With PBE, we obtain for Ag2YInTe4 (I-4) (1 + 1 superlattice) (remark: doubtful) an electron effective mass of 0.54 electron masses.
Calculations on an ultrathin sheet of PtSSe (two layers, turned 180°, S over Pt) with PBE+D3(BJ) (remark: doubtful) yield an ionization energy of 4.8 eV.
With PBE, we obtain for trigonal ordered Zn0.5Cd0.5Te (P3m1) (4 + 4 superlattice) a hole mass (harmonic mean over directions) of 0.219 m_e.
Calculations on monoclinic Cu4O2SeS (P2) (1 + 1 superlattice) with PBEsol yield a mean distance from Se to its 4 nearest neighbours of 2.322 Å and a mean distance from S to its 4 nearest neighbours of 2.276 Å.
With r2SCAN+D3(BJ), we obtain for an ultrathin sheet of Bi2SeTe2 (two layers, parallel, Te over Se) (remark: doubtful) an electron affinity of 5.2 eV.
With PBE, we obtain for HfTiGe2 (Amm2) a lattice constant a of 7.545 Å, a lattice constant b of 3.844 Å, a lattice constant c of 4.876 Å, a density of 8.728 g/cm³, a mean distance to the nearest neighbour of 2.664 Å and a mean distance from Hf to its 12 nearest neighbours of 3.001 Å.
Calculations on an ultrathin sheet of WO2 (two layers, parallel, O over a hollow) with rev-vdW-DF2 yield a binding energy of the two layers of 0.300 J/m².
Calculations on monoclinic ordered In0.25Ga0.25Al0.5N (Pm) (2 + 2 superlattice) with MACE-MPA-0 (machine-learned potential) yield a volume of 12 Å³ per atom.
With PBEsol, we obtain for monoclinic Pd2NiPtGe4 (Pm) (1 + 1 superlattice) a density of states within about 0.4 eV of the Fermi level of 0.297 states/eV per atom.
With LDA, we obtain for rhombohedral ordered CuTa0.5Nb0.5O3 (R32) (2 + 2 superlattice) a volume of 11 Å³ per atom.
With HSE06+D3(BJ), we obtain for an ultrathin sheet of BiSbSe3 (two layers, parallel, Se over a deeper Se) a theoretical smallest direct gap of 0.743 eV.
With PBE+D3(BJ), we obtain for an ultrathin sheet of SnSeTe (two layers, parallel, Te over Te) (remark: doubtful) a work function of 5.3 eV.
In experiments on In0.5Ga0.5P (phase not stated), the band gap is 1.83 eV (p-type layer in tandem cell). Calculations on orthorhombic ordered In0.5Ga0.5P (Pmc21) (1 + 1 superlattice) with PBE yield a theoretical band gap of 0.8 eV.
Calculations on Ru2IrCo (I4/mmm) with PBE yield a volume of 13 Å³ per atom.
Calculations on an ultrathin sheet of PbSe with rVV10 (remark: doubtful) yield an electron affinity of 4.5 eV.
With PBE+D3(BJ), we obtain for an ultrathin sheet of ordered In0.5Ga0.5S0.5Se0.5 (two layers, parallel, Se over S) a binding energy of the two layers of 0.196 J/m².
Calculations on orthorhombic Cd3STe2 (Imm2) with Stillinger-Weber (force field) yield a volume of 31 Å³ per atom.
Calculations on tetragonal NbW2CrAs2 (P4mm) with PBE yield a formation energy of 0.0 eV per atom.
Calculations on an ultrathin sheet of B2CTe (two layers, parallel, B over B) with rev-vdW-DF2 yield a lattice constant a of 3.076 Å, a mean distance to the nearest neighbour of 1.795 Å, a height between the outermost atoms of 9.121 Å and a spacing of the two layers' centres of 6.050 Å.
With PBE+D3(BJ), we obtain for an ultrathin sheet of WS2 (two layers, parallel, S over S) a lattice constant a of 3.156 Å, a mean distance to the nearest neighbour of 2.409 Å, a height between the outermost atoms of 9.836 Å and a spacing of the two layers' centres of 6.683 Å.
With LDA, we obtain for a sheet of CoTe2 (two layers, parallel, Te over a deeper Te) a density of states within about 0.2 eV of the Fermi level of 0.529 states/eV per atom and a binding energy of the two layers of 0.657 J/m².
In the lab, CdS (P63mc) shows an electron mass of 0.21 m_e (wurtzite, 300 K). With PBEsol, we obtain for wurtzite CdS (P63mc) an electron effective mass of 0.12 electron masses.
With MACE-MPA-0 (machine-learned potential), we obtain for ZnHgHf2O6 (R-3) (2 + 2 superlattice) a shear modulus (Hill average) of 77.65 GPa, a Young's modulus (Hill average) of 202.9 GPa, a Poisson's ratio (Hill average) of 0.306, a longitudinal speed of sound in a polycrystal of 5.434 km/s, a transverse speed of sound in a polycrystal of 2.871 km/s and an elastic Debye temperature of 409.8 K.
Calculations on orthorhombic Al4P3N (Amm2) with LDA yield a formation energy of -0.7 eV per atom.